With RPBE, we obtain for the (110) surface of Ta3Ge (space group I-4) a DFT-RPBE adsorption energy E_ads of O of -2.217 eV.

With RPBE, we obtain for a (0001) slab of tin sesquiselenide (space group P3̄m1) a DFT-RPBE adsorption energy E_ads of O of 2.20 eV, an E_ads of CO (RPBE) of -0.01 eV and a RPBE-calculated ΔE_ads(O) − ΔE_ads(CO) of 2.22 eV.